{"formula": "aqueous equilibrium [TeCl(OH)3(H2O)2] + Cl⁻ + H⁺ ⇌ [TeCl2(OH)2(H2O)] + 2 H2O", "xc": "ωB97M-V/C-PCM//B3LYP-D4 with no outer waters and a literature proton hydration energy", "remark": "not checked against measurements, and ωB97M-V/SMD's mean absolute error on binding constants is 8.1 log units", "log10(Keq) at T = 25 °C": -0.4}
{"formula": "scission of surface-bound CH2CCHCH into surface-bound C2H2 and CH2C on Ir(111)", "xc": "r2SCAN+rVV10//rev-vdW-DF2", "remark": "not checked against measurements", "surface reaction energy ΔE, each adsorbate in its own cell [eV]": -0.31}
{"formula": "NH2- and NH-covered beta-phase Si3N4(0001) (6.0 and 6.0 per nm², respectively)", "case": "N atom (in F4H3MoN2; bonded to H, N and Mo) of the adsorbed product of the step N-MoF5* + N2H4 → N-MoF4(NHNH2)* + HF (earlier: MoF6 binds at N-H and loses F as HF), coverage 0.67 per nm²", "xc": "r2SCAN+rVV10", "remark": "the product may have lower forms", "N-H bond distance [Å]": 1.01, "N–N bond length [Å]": 1.38, "N-Mo bond distance [Å]": 1.95, "height above the topmost non-hydrogen atom of the adsorbate-free surface [Å]": 2.6}
{"formula": "cubic Y2O3", "sg": "Ia-3", "case": "vacancy of O, charge -1, spin 1/2, about C1 symmetry, nucleus: Y with 5 O at 2.23 to 2.33 Å, 3.55 Å from the atom with the most spin", "xc": "PBEsol on HSE06 geometries", "Voronoi spin population of the atom [electrons]": 0.005}
{"formula": "MoF6 on CH3-precovered Mo(110) (5.3 CH3/nm²)", "case": "1.12 nm² cell", "xc": "rev-vdW-DF2", "minimum Mo-Mo bond length between adsorbate and surface [Å]": 2.81, "shortest F-Mo distance (adsorbate F, surface Mo) [Å]": 2.08, "length of the longest Mo-F bond within the adsorbed species [Å]": 2.25}
{"formula": "melt-quenched amorphous InGaZnO4 (quench rate 270 K/ps)", "case": "O atom (neighbours Ga at 1.79 Å (which has 4 O), Zn at 1.93 Å (4 O), Zn at 1.99 Å (4 O); 2.6 Å from the defect) at interstitial H (charge -1; as H on metal; nearest metals Ga at 1.6 Å, Ga at 2.0 Å, In at 2.6 Å, Zn at 3.5 Å and Zn at 3.5 Å)", "xc": "DFT-r2SCAN", "remark": "such values missed their lab check; a learned potential made the glass; usually not the lowest form at this charge", "C_Q(¹⁷O) [MHz]": 4.85, "EFG tensor asymmetry": 0.69}
{"formula": "diamond cubic Si", "sg": "Fd-3m", "case": "As on Si's site next to Pt on Si's site, charge 0, spin 1/2, about Cs symmetry, nucleus: Si with 4 Si at 2.35 to 2.36 Å, 3.85 Å from the atom with the most spin, mean of 2 alike", "xc": "DFT-HSE06", "remark": "the isotropic part lacks core polarization", "isotropic hyperfine constant a(²⁹Si) [MHz]": -29.8, "²⁹Si anisotropic hyperfine parameter b (with A∥ = a + 2b) [MHz]": -3.88}
{"formula": "wet-etch step in which aqueous HF2⁻ breaks the Si-Ge bond of the SiGe cluster model SiH(SiH3)2-GeH3", "case": "3 further explicit waters, etchant at 1 mol/L, associative path", "xc": "r2SCAN-D4/SMD//B3LYP-D4", "remark": "this method missed its lab check; the change with temperature is unreliable; a lower path may exist; ωB97M-V's barriers for Ge and SiGe are far above those from measured etch rates", "log10 of the Eyring rate constant per bond (s⁻¹) at 80 °C and 1 M etchant": -4.0}
{"formula": "Ir(111)/WSi2(110) heterointerface (fcc Ir, C11b WSi2)", "case": "listed from the bottom up, matched at 3:1 surface cells, strained by up to 2.3%, close-packed rows parallel", "xc": "r2SCAN + Landauer transport", "remark": "this method missed its lab check on sharp joins of pure metals; an idealized interface; sensitive to the cell, as the crystal has few channels", "area-specific resistance [fΩ m²]": 11.3, "mean electron reflectivity seen from the lower Ir [%]": 96.7, "⟨R⟩ from the top WSi2 side [%]": 50.7, "G/A (Landauer) [×10¹⁵ S/m²]": 0.06540}
{"formula": "F⁺ elimination from ZrF3(NH2)⁺ in vacuum to yield ZrF2(NH2)", "xc": "ωB97M-V//ωB97X-D3(BJ)", "remark": "not checked against measurements", "dissociation energy at 0 K [eV]": 14.30}
{"formula": "nitrided SiO2 on Si(001)", "case": "model's only Si atom bonded to two O, one N and one Si in the Si in a stack", "xc": "PBEsol on HSE06 geometries", "remark": "atoms' shifts narrowly missed their lab check; one small model of the interface; the frozen core made Si's shifts 12% too large in test molecules", "initial-state Si 2p binding-energy shift (relative to the mean line inside the Si) [eV]": 1.11}
{"formula": "gas-phase ligand-exchange reaction MoO2F2 + AlH(CH3)2 → MoH(O)2F + Al(CH3)2F", "xc": "PBE0-D3(BJ)//ωB97X-D3(BJ)", "remark": "not checked against measurements", "ΔH_rxn at 298 K [kJ mol⁻¹]": -66.3}
{"formula": "gas-phase dissociation ZrF4(py)⁻ → ZrF4⁻ + pyridine", "case": "py: pyridine", "xc": "ωB97M-V//ωB97X-D3(BJ)", "remark": "not checked against measurements", "dissociation energy at 0 K [eV]": 1.50}
{"formula": "Zr(NEtMe)4 adsorbed on bare CoSi2(111), ending in a Si-Co-Si trilayer", "case": "coverage 0.91 per nm², intact", "xc": "vdW-DF2", "remark": "not checked against measurements", "ΔE_ads (negative means binding) [eV]": -1.33}
{"formula": "bare Ru(0001) versus amorphous Si3N4 with 4.3 NH2 and 4.3 NH per nm²", "case": "initial uptake of bis(ethylcyclopentadienyl)ruthenium after the inhibitor diethyl sulfide (100 Pa; a layer with a one-molecule gap in each cell wherever it stays), precursor at 10 Pa", "xc": "transition-state theory on optB88-vdW//r2SCAN+rVV10 (no better than guessing on published processes)", "remark": "r2SCAN+rVV10 missed its lab check on sticking probabilities; first steps on ideal surfaces, not a film's selectivity; one patch of a glass that a learned potential made; the slab has a lower form; this approach missed its lab check on selectivity; uptake on Ru(0001) is rough; uptake on Si3N4 is rough", "log10 of the ratio of the uptake rate on Ru(0001) to that on Si3N4 at 150 °C": 19.9, "log10 of the ratio of the uptake rate on Ru(0001) to that on Si3N4 at 250 °C": 16.2, "log10 of the ratio of the uptake rate on Ru(0001) to that on Si3N4 at 350 °C": 13.6}
{"formula": "zirconium vacancy on the aluminum/zirconium-terminated (110) face of L1_2-ordered Zr3Al", "case": "ideal cut, lowest-energy termination", "xc": "DFT-PBEsol", "remark": "the same calculation in r2SCAN missed its lab check on pure metals' adatoms; its lowest form is Al vacancy plus Al on Zr's site; this ideal face wouldn't be stable in equilibrium", "migration energy barrier in the [001] direction [eV]": 1.65, "Arrhenius activation energy for diffusion (formation + migration) in direction [001], stoichiometric material at 300 °C [eV]": 1.97, "ΔE_mig (∥ [001], relative to lowest metastable state on path) [eV]": 1.34, "Em⊥, migration barrier perpendicular to the [001] direction [eV]": 2.15, "sum of formation and migration energies for diffusion across [001], stoichiometric composition at 300 °C [eV]": 2.47, "transition-state energy above the lowest-lying metastable state on the migration path across [001] [eV]": 1.84}